Calculated properties

Q: What does HSE06 ΔSCF give for a C atom (bonded to 4 Si at 1.74 to 1.84 Å; 2.2 Å from the defect's centre; 1.8 Å into the 4H-SiC from the interface at the Si face (0001) of 4H-SiC) at a C dangling bond (backed by three Si, a C adatom over a second-layer C) (charge 0; spin moment 1 μB; 0.4 Å into the amorphous SiO2 from the interface at the Si face (0001) of 4H-SiC) in a stack of SiO2 on the polar faces of 4H-SiC (model 2) (remark: atoms' shifts narrowly missed their lab check; one small model of the interface; the mean of any spin-split line)?
A: The C 1s BE shift (reference: mean peak position inside defect-free 4H-SiC) is -1.12 eV.

Task: estimate the r²SCAN ΔSCF on r²SCAN+rVV10 geometries result for a C atom (in a molecule with no bond to the surface; bonded to H and 2 C; one of 5 alike) of intact adsorbed PhSH on amorphous Al2O3 with 7.2 OH per nm² (coverage 0.90 per nm²) (remark: not checked against measurements; one small patch, and a learned potential made the glass; the surface is metastable, as it has a lower form).
Answer: core-level C 1s binding-energy shift (relative to C bonded to H and 2 C in gaseous PhSH, 1.39 and 1.40 Å from its heavy neighbours) -0.17 eV, initial-state part of the C 1s shift (relative to C bonded to H and 2 C in gaseous PhSH, 1.39 and 1.40 Å from its heavy neighbours) 0.65 eV and final-state (screening) part of the C 1s shift (relative to C bonded to H and 2 C in gaseous PhSH, 1.39 and 1.40 Å from its heavy neighbours) -0.82 eV

Task: estimate the r²SCAN ΔSCF on r²SCAN+rVV10 geometries result for a C atom (in CH3; bonded to 3 H, and to 3 Ru of the surface; one of 2 alike) of reacted GaMe3 (split into CH3Ga (on Ru) and 2 × CH3 (on Ru)) on bare Ru(0001) surface (adsorbed at a surface density of 0.99 × 10¹⁴ per cm²) (remark: not checked against measurements; other products may be lower).
Answer: C 1s binding energy shift with respect to C bound to 3 H and one Ga in gaseous trimethylgallium after addition of the adsorbate-free substrate's work function -0.38 eV, initial-state part of the C 1s shift (relative to C bonded to 3 H and Ga in gaseous GaMe3, after adding the adsorbate-free surface's work function) 2.70 eV and final-state (screening) part of the C 1s shift (relative to C bonded to 3 H and Ga in gaseous GaMe3, after adding the adsorbate-free surface's work function) -3.08 eV

Q: What does HSE06 ΔSCF on r²SCAN+rVV10 geometries give for a C atom (in C2H6N; bonded to 3 H and N; C-N 1.42 Å) of the adsorbed product of the step Hf(NMe2)4 → Hf(NMe2)3* + NMe2* on bare wurtzite ZnO(10-10) (coverage 0.75 per nm²) (remark: not checked against measurements; the product may have lower forms)?
A: The C 1s ΔBE (ref.: C bound to 3 H and 1 N in gaseous Hf[N(CH3)2]4) is -0.63 eV.

Task: estimate the RPBE ΔSCF on r²SCAN+rVV10 geometries result for a C atom (in C2H5S; bonded to 2 H, C and S) of the adsorbed product of the step EtSH → SEt* + H* (EtSH dissociates at a bond to H) on bare W(110) surface (adsorbed at a surface density of 0.88 × 10¹⁴ per cm²) (remark: not checked against measurements; the product may have lower forms).
Answer: core-level C 1s binding-energy shift (relative to C bonded to 2 H, C and S in gaseous EtSH, after adding the adsorbate-free surface's work function) -1.87 eV

Q: What does PBEsol ΔSCF on r²SCAN+rVV10 geometries give for a C atom (in C3H9HfO3; bonded to 3 H and O; one of 3 alike) of the adsorbed product of the step Si-H* + Hf(OMe)4 → Si-Hf(OMe)3* + MeOH on Si(100)-(2×1), with one H on each dimer atom (coverage 0.85 per nm²) (remark: not checked against measurements; the product may have lower forms)?
A: The E_b(C 1s) − E_b(1s of C bonded to 3 H and O in gaseous Hf(OMe)4) is -0.41 eV.

Q: What does HSE06 ΔSCF on r²SCAN+rVV10 geometries give for a C atom (in a molecule with no bond to the surface; bonded to H and 2 N) of intact adsorbed imidazole on α-cristobalite SiO2(101) slab with single (Q3) silanols at a coverage of 4.9 nm⁻² (adsorbed at a surface density of 0.61 × 10¹⁴ per cm²) (remark: not checked against measurements)?
A: The core-level C 1s binding-energy shift (relative to C bonded to H and 2 N in gaseous imidazole) is -0.09 eV.

Task: estimate the r²SCAN ΔSCF on r²SCAN+rVV10 geometries result for a C atom (in C2H8NSi; bonded to 3 H and N; one of 2 alike) of reacted SiH3(NMe2) (split into C2H8NSi (on Mo and O) and H (on Mo)) on Mo(110)-(2×1) with 0.5 ML of O in threefold hollow sites (adsorbed at a surface density of 0.89 × 10¹⁴ per cm²) (remark: not checked against measurements; other products may be lower).
Answer: core-level C 1s binding-energy shift (relative to C bonded to 3 H and N in gaseous SiH3(NMe2), after adding the adsorbate-free surface's work function) -0.66 eV, initial-state part of the C 1s shift (relative to C bonded to 3 H and N in gaseous SiH3(NMe2), after adding the adsorbate-free surface's work function) 1.40 eV and final-state (screening) part of the C 1s shift (relative to C bonded to 3 H and N in gaseous SiH3(NMe2), after adding the adsorbate-free surface's work function) -2.06 eV

Task: estimate the r²SCAN ΔSCF result for a defect pair of interstitial H and substitutional C on the Si site in beta-trisilicon tetranitride (charge -1, atom: C with 1 H at 1.09 Å and 3 N at 1.48 to 1.54 Å, part of the defect) (remark: such values missed their lab check).
Answer: C 1s core-level binding energy shift relative to substitutional C on the Si site in charge state 0 -1.98 eV, C 1s BE shift due to initial-state effects, relative to the C-on-Si defect at q = 0 -2.20 eV and C 1s XPS shift due to final-state effects (referenced to carbon substituting for silicon in the 0 charge state) 0.22 eV

Task: estimate the PBEsol ΔSCF on r²SCAN+rVV10 geometries result for a C atom (in C2H6N; bonded to 3 H and N; C-N 1.44 Å) of the adsorbed product of the step Hf(NMe2)4 → Hf(NMe2)3* + NMe2* on bare AlN(10-10) (coverage 1.08 per nm²) (remark: not checked against measurements; the product may have lower forms).
Answer: C 1s ΔBE (ref.: C bound to 3 H and 1 N in gaseous Hf[N(CH3)2]4) -0.56 eV

Q: What does PBEsol ΔSCF on r²SCAN+rVV10 geometries give for a C atom (in C4H10Al; bonded to 3 H and C; C-C 1.54 Å) of reacted AlEt3 (split into C4H10Al (on O) and C2H5 (on Ga)) on bare a-InGaZnO4 (adsorbed at a surface density of 0.86 × 10¹⁴ per cm²) (remark: not checked against measurements; one small patch, and a learned potential made the glass; other products may be lower)?
A: The C 1s binding energy shift relative to C bonded to 3 H and C in gas-phase AlEt3 is -0.22 eV.

Q: What does PBEsol ΔSCF on r²SCAN+rVV10 geometries give for a C atom (in C2H5; bonded to 2 H and C, and to Si of the surface) of reacted AlEt3 (split into C4H10Al (on Ge) and C2H5 (on Si)) on Si0.5Ge0.5(100)-(2×1) slab whose dimer atoms each carry one H (adsorbed at a surface density of 0.82 × 10¹⁴ per cm²) (remark: not checked against measurements; one random arrangement of the alloy; other products may be lower)?
A: The C 1s binding energy shift relative to C bonded to 2 H, C and Al in gas-phase triethylaluminum is -0.01 eV.

Q: What does HSE06 ΔSCF on r²SCAN geometries give for a defect pair of O on a lattice site and N on a lattice site in diamond (carbon) (charge +1, atom: C with 1 O at 1.51 Å and 3 C at 1.51 to 1.54 Å, 1.5 Å from the defect) (remark: such values missed their lab check)?
A: The E_B(C 1s) − E_B(C 1s, perfect crystal) is 2.90 eV.

Q: What does PBEsol ΔSCF on r²SCAN+rVV10 geometries give for a C atom (in C4H10N; bonded to N and 3 C) of reacted SiH2(NHtBu)2 (split into C4H12NSi (on Hf and O) and C4H10N (on Hf)) on pristine monoclinic HfO2(-111) (adsorbed at a surface density of 0.76 × 10¹⁴ per cm²) (remark: not checked against measurements; other products may be lower)?
A: The core-level C 1s binding-energy shift (relative to C bonded to N and 3 C in gaseous SiH2(NHtBu)2) is -0.50 eV.

Task: estimate the PBEsol ΔSCF on r²SCAN+rVV10 geometries result for a C atom (bonded to O, and to 2 Si and Ti of the surface) of intact adsorbed CO on bare C54-TiSi2(001) (coverage 0.64 per nm²) (remark: not checked against measurements; the thin slab distorts; the surface is metastable, as it has a lower form).
Answer: BE(C 1s) + Φ(adsorbate-free surface) − BE(C 1s, C bonded to O in CO gas) -8.33 eV

Q: What does RPBE ΔSCF on r²SCAN+rVV10 geometries give for a C atom (bonded to H and 2 C, and to Ru of the surface; one of 2 alike) of intact adsorbed (benzene)(1,3-cyclohexadiene)ruthenium on clean (110) surface of RuAl (adsorbed at a surface density of 1.00 × 10¹⁴ per cm²) (remark: not checked against measurements; partly dissociated, with a bond stretched by over 18%; at best metastable, as a reacted form is lower)?
A: The core-level C 1s binding-energy shift (relative to C bonded to H, 2 C and Ru in gaseous Ru(C6H6)(chd), 1.41, 1.42 and 2.24 Å from its heavy neighbours, after adding the adsorbate-free surface's work function) is -1.38 eV.

Q: What does r²SCAN ΔSCF on r²SCAN+rVV10 geometries give for a C atom (in C2H3O2; bonded to 3 H and C) of reacted acetic acid (split into C2H3O2 (on Ga) and H (on N)) on clean (10-10) surface of GaN (adsorbed at a surface density of 1.01 × 10¹⁴ per cm²) (remark: not checked against measurements; other products may be lower)?
A: The BE(C 1s) − BE(C 1s, C bonded to 3 H and C in AcOH gas) is -0.91 eV, the initial-state C 1s binding energy shift with respect to C bound to 3 H and another C in gaseous AcOH is 0.41 eV and the relaxation contribution to the C 1s chemical shift, referenced to carbon bonded to 3 H and one C in the free AcOH molecule is -1.32 eV.

Task: estimate the RPBE ΔSCF on r²SCAN+rVV10 geometries result for a C atom (in C5MoO5; bonded to O and Mo; one of 5 alike) of reacted Mo(CO)6 (split into C5MoO5 (on Al and Ni) and CO (on Ni)) on bare NiAl(110) (coverage 1.08 per nm²) (remark: not checked against measurements; other products may be lower).
Answer: C 1s core-level shift (work function of the adsorbate-free surface added) with respect to C bound to O and Mo in gaseous molybdenum hexacarbonyl -2.50 eV

Task: estimate the r²SCAN ΔSCF on r²SCAN+rVV10 geometries result for a C atom (bonded to 3 H and N; one of 4 alike) of intact adsorbed SiMe2(NMe2)2 on hydroxylated m-ZrO2(-111) at a bridging OH coverage of 4.5 nm⁻² (adsorbed at a surface density of 0.75 × 10¹⁴ per cm²) (remark: not checked against measurements; a bond of the surface opens).
Answer: carbon 1s core-level shift (CLS) vs. the C atom with 3 H and one N as nearest neighbours in the free SiMe2(NMe2)2 molecule -0.58 eV, initial-state term of the carbon 1s core-level shift (CLS), taking carbon bonded to 3 H and N in an isolated (CH₃)₂Si[N(CH₃)₂]₂ molecule as zero 0.60 eV and C 1s core-level shift due to final-state relaxation (reference: carbon attached to 3 H and one N in an isolated SiMe2(NMe2)2 molecule) -1.18 eV

Q: What does PBEsol ΔSCF on r²SCAN+rVV10 geometries give for a C atom (in C2H5; bonded to 2 H and C, and to Si of the surface) of reacted ZnEt2 (split into C2H5Zn (on Ni and Si) and C2H5 (on Si)) on clean NiSi(010) slab (Miller indices referred to the Pnma cell with b shortest) (adsorbed at a surface density of 0.44 × 10¹⁴ per cm²) (remark: not checked against measurements; the thin slab distorts; the surface is metastable, as it has a lower form; other products may be lower)?
A: The core-level C 1s binding-energy shift (relative to C bonded to 2 H, C and Zn in gaseous ZnEt2, after adding the adsorbate-free surface's work function) is -1.14 eV.

Q: What does PBEsol ΔSCF on r²SCAN+rVV10 geometries give for a C atom (bonded to 3 H and N; one of 8 alike) of intact adsorbed Ti(NMe2)4 on (2×2) phase of fcc-site O on Ir(111) at 1/4 ML coverage (adsorbed at a surface density of 0.98 × 10¹⁴ per cm²) (remark: not checked against measurements; partly dissociated, with a bond stretched by over 18%)?
A: The ΔBE(C 1s) relative to C bound to 3 H and N in TDMAT vapor, with the surface's pre-adsorption work function φ added is -0.47 eV.

Task: estimate the r²SCAN ΔSCF on r²SCAN+rVV10 geometries result for a C atom (in C11H24HfN3; bonded to 3 H and N; one of 6 alike) of reacted HfCp(NMe2)3 (turned into C11H24HfN3 (with H from the slab, on O)) on hydroxylated anatase TiO2(001) at a terminal OH coverage of 4.7 nm⁻² (adsorbed at a surface density of 0.78 × 10¹⁴ per cm²) (remark: not checked against measurements; the real surface's full reconstruction is left out; other products may be lower).
Answer: binding-energy shift of the C 1s photoelectron line from that of C with 3 H and one N as bonded neighbours in the gaseous HfCp(NMe2)3 precursor -0.03 eV, initial-state C 1s binding-energy shift vs. C bound to 3 H and N in gas-phase CpHf(NMe2)3 0.81 eV and relaxation contribution to the C 1s XPS chemical shift relative to carbon bonded to 3 H and one N in gas-phase tris(dimethylamido)cyclopentadienylhafnium -0.84 eV